tetragonal Cu2AlGaS4 (I-4, tetragonal)
functional: PBE
mixing enthalpy with respect to I-42d CuGaS2 and I-42d CuAlS2: 1.436 meV per atom